We ran r2SCAN+rVV10 on C2H6 adsorption complex on hydroxylated m-HfO2(-111) (2.3 terminal OH/nm², 2.3 bridging OH/nm², 2.3 H2O/nm²) (molecularly adsorbed at 0.76 per nm²) and found that its shortest bond from adsorbate H to surface Hf is 2.62 Å, its largest change in C-H bond length on adsorption is 0.008 Å and its largest change in C-C bond length on adsorption is -0.001 Å.